Mn substituting for Si at the coincidence interface of Si-terminated CoSi2(111) with N-terminated wurtzite AlN(000-1), one solute atom per 1.10 nm², matched at 9:13 surface cells, rotated by 13.9°, AlN strained by 0.7% and 0.7% by r²SCAN (remark: not checked against measurements; an idealized interface, with no sites tried inside the AlN) -> segregation energy from a substitutional site in bulk CoSi2 (negative if bound) (most stable site) -1.27 eV